Simulation summary

We ran PBE0-D3(BJ)//ωB97X-D3(BJ) on the gas-phase dissociative ionization e⁻ + Zr(SH) → Zr + SH⁺ + 2 e⁻ (remark: not checked against measurements; a ground state's spin is unsure; an atom's spin-orbit lowering may be too small; the neutral has a lower form) and found that its thermodynamic energy threshold E_thr at 0 K is 14.21 eV.
When the gas-phase dissociative ionization e⁻ + AlCl2(PH3) → AlCl2⁺ + PH3 + 2 e⁻ is calculated with ωB97M-V//ωB97X-D3(BJ) (remark: not checked against measurements), the thermodynamic energy threshold E_thr at 0 K is 8.19 eV.